## HgP2 [R3m]
r2SCAN+rVV10 results
m_h* (ab plane): 0.44 m0
c-axis hole effective mass: 3.5 m0

## Ni3Zn2Ge [P-3m1]
r²SCAN results
remark: metallic, and in good metals electrons carry most of the heat
bulk modulus divided by modulus of rigidity: 4.01
longitudinal wave velocity: 5.08 km s⁻¹
sound velocity v_T (shear mode): 2.20 km s⁻¹
mean sound velocity v_m: 2.48 km s⁻¹
Θ_D: 325 K
minimum lattice thermal conductivity: 1.0 W/(m K)

## K6FeCl8 [Immm]
r2SCAN+U+rVV10 results
spin splitting between the valence band edges: 0.86 eV
CBM offset between the two spin channels: 0.60 eV

## WRu2Be [Fm-3m]
r²SCAN results
interband part of Im ε(ω) at a photon energy of 0.5 eV: 4.9
interband part of Im ε(ω) at a photon energy of 0.75 eV: 9.8
interband part of Im ε(ω) at a photon energy of 1 eV: 18
interband part of Im ε(ω) at a photon energy of 1.25 eV: 15
interband part of Im ε(ω) at a photon energy of 1.5 eV: 17
interband part of Im ε(ω) at a photon energy of 2 eV: 25

## Hf2TiP2 [P4/mbm]
r²SCAN results
electric field gradient (EFG) V_zz at hafnium nuclei: 7.55 ×10²¹ V/m²
η_Q(Hf): 0.17
abs(C_Q) for Hf: 615 MHz
frequency of the uppermost Hf NQR line: 131 MHz
electric field gradient (EFG) V_zz at titanium nuclei: -3.62 ×10²¹ V/m²
η_Q(Ti): 0.00

## orthorhombic Au2IrLa5N [Cmc21]
r²SCAN results
calculated SOC-corrected band gap: 0.00 eV

## rhombohedral HfGeB2O6 [R-3]
r²SCAN results
in-plane (ab) electron effective mass: 1.1 m0
electron effective mass m_e* along the c direction: 1.1 m0

## orthorhombic Zn8Sr3 [Immm]
r²SCAN results
Sr 4d projected DOS at the Fermi level (states/eV per Sr atom): 1.04
Zn 3d projected DOS at the Fermi level (states/eV per Zn atom): 0.007

## tetragonal CsGe [I41/acd]
HSE results
calculated band gap E_g: 1.51 eV

## orthorhombic SrB2Se6 [Cmce]
r2SCAN+rVV10 results
band gap pressure coefficient: -145 meV/GPa
calculated ∂E_g/∂(ln V): 3.88 eV
calculated direct-gap volume deformation potential a_V: 1.73 eV
bulk modulus B: 26.7 GPa

## orthorhombic Zr3Sc [Pmmn]
r²SCAN results
L* (CIELAB colour): 82
CIE a*: -1
CIELAB b*: 1
CIELAB chroma C*: 1

## monoclinic Al2Cu4Zr [P21/m]
r²SCAN results
absorption cross section per unit volume of a small sphere in water from 400 to 700 nm: 15 μm²/μm³
absorption cross section per unit volume of a small sphere in water from 700 to 1350 nm: 5.3 μm²/μm³

## Tl2Mo9S11 [R-3]
r²SCAN results
shortest Mo–S bond length: 2.39 Å
shortest Tl–S bond length: 2.94 Å

## orthorhombic Ag2Te3 [Immm]
r2SCAN+rVV10 results
mean atomic volume: 28.2 A^3/atom

## monoclinic Al2MnBr2Cl6 [C2/m]
r2SCAN+U+rVV10 results
AFM–PM transition temperature T_N: 1.8 K
mean-field transition temperature T_MF: 2.5 K
Curie-Weiss temperature θ_CW: -2.5 K
magnon band width: 0.26 meV
largest spin-wave velocity: 0.20 km s⁻¹
lowest spin-wave speed c_min: 0.12 km s⁻¹

## V4Cr [R-3m]
r²SCAN results
450 nm reflectance: 54 %
550 nm reflectance: 55 %
633 nm reflectance: 54 %
650 nm reflectance: 55 %